DFT results

TiGaB in #187 by HSE06 => elastic constant C33 266.7 GPa, elastic constant C44 129.8 GPa, Poisson's ratio (Hill average) 0.246, longitudinal speed of sound in a polycrystal 7.264 km/s, transverse speed of sound in a polycrystal 4.216 km/s, elastic Debye temperature 607.1 K
Sr$_{2}$IrCoSi$_{2}$ in #115 by PBEsol => elastic constant C33 29.79 GPa, elastic constant C44 25.09 GPa, Poisson's ratio (Hill average) 0.177, longitudinal speed of sound in a polycrystal 3.795 km/s, transverse speed of sound in a polycrystal 2.377 km/s, elastic Debye temperature 275.3 K
LaAu$_{4}$Ag$_{2}$ in #139 by PBEsol => elastic constant C33 197.6 GPa, elastic constant C44 20.70 GPa, Poisson's ratio (Hill average) 0.390, longitudinal speed of sound in a polycrystal 3.358 km/s, transverse speed of sound in a polycrystal 1.428 km/s, elastic Debye temperature 178.6 K
YInSe$_{2}$ in #160 by PBEsol => elastic constant C33 82.91 GPa, elastic constant C44 20.06 GPa, Poisson's ratio (Hill average) 0.281, longitudinal speed of sound in a polycrystal 3.560 km/s, transverse speed of sound in a polycrystal 1.963 km/s, elastic Debye temperature 216.2 K
HfSnTe4 in P3m1 by HSE06+D3(BJ) => elastic constant C33 44.05 GPa, elastic constant C44 12.32 GPa, Poisson's ratio (Hill average) 0.268
LaIr$_{3}$Pt$_{2}$ in #191 by r²SCAN => elastic constant C33 441.5 GPa, elastic constant C44 104.7 GPa, Poisson's ratio (Hill average) 0.313, longitudinal speed of sound in a polycrystal 4.587 km/s, transverse speed of sound in a polycrystal 2.395 km/s, elastic Debye temperature 303.7 K
SrTiF$_{6}$ in #148 by PBEsol => elastic constant C33 59.78 GPa, elastic constant C44 44.27 GPa, Poisson's ratio (Hill average) 0.327, longitudinal speed of sound in a polycrystal 5.382 km/s, transverse speed of sound in a polycrystal 2.730 km/s, elastic Debye temperature 338.5 K
Ti$_{3}$Se$_{2}$Te$_{4}$ in #164 by rVV10 => elastic constant C33 45.58 GPa, elastic constant C44 15.02 GPa, Poisson's ratio (Hill average) 0.257